formula  symmetry  system  theory  remark  result
RuBe4Ge  F-43m  -  PBEsol  -  Poisson's ratio (Voigt–Reuss–Hill average) 0.305; polycrystalline longitudinal elastic wave velocity vl 6.679 km s⁻¹; isotropic aggregate VS 3.539 km s⁻¹; Debye temperature from elastic constants 556.8 K
Re4Fe2PtNi3  P4mm  on the lattice of Mn4Fe2PtNi3  r2SCAN  -  electronic density of states near the Fermi level (within about 0.2 eV) 0.919 states/eV per atom; spin polarisation of the electronic states near the Fermi level 0.77 %; maximum local spin moment 2.401 Bohr magnetons
Ge2N2O  Cmc21  +3.38% shear strain between [100] and [010]  DD-r2SCANH  -  theoretical band gap 5.49 eV
CoLiNa2H6  P-3m1  -  r2SCAN  -  incompressibility 23 GPa
Bi2Ni2LaMg  P-3m1  -  PBEsol  -  electronic density of states near the Fermi level (within about 0.2 eV) 0.568 states/eV per atom
beta-Pt3Nb  -  at 5 GPa  PBEsol  -  electronic density of states near the Fermi level (within about 0.4 eV) 0.513 states/eV per atom
Al7NiCo2Ru4  C2/m  -  HISS  -  electronic density of states near the Fermi level (within about 0.4 eV) 0.198 states/eV per atom
ordered Ta0.5Nb0.5W3  Cmmm  -  TM  doubtful  electronic density of states near the Fermi level (within about 0.2 eV) 0.315 states/eV per atom
AlGa2P3  Cm  at 2 GPa  PBEsol+D3  doubtful  electron band mass 0.28 m_0
Al4AuNi  P3m1  -  r2SCAN  -  formation energy from the elements -0.21 eV atom⁻¹
PICl6  P-421m  at 2 GPa  TASK  -  median ħω of optical transitions 9.974 eV
ScBiSn2Se2S3  Cm  +3.6% biaxial strain in the (001) plane, other dimensions held  GLLB-SC  -  electron band mass 0.28 m_0
Ni5Pt3Ge3Si5  Cm  at 3 GPa  r2SCAN  -  first-shell Pt bond distance (max.) 2.854 Å; ΔV/V -1.681 %
MnMg2Se3  Imm2  spins parallel  LDA  -  total magnetic moment per atom 0.83 μB per atom
P2-CoNaO2  P63/mmc  -  AM05  -  theoretical direct gap Eg,dir 0.719 eV
Ta2GaC  R-3m  -  r2SCAN  -  formation energy from the elements -0.49 eV atom⁻¹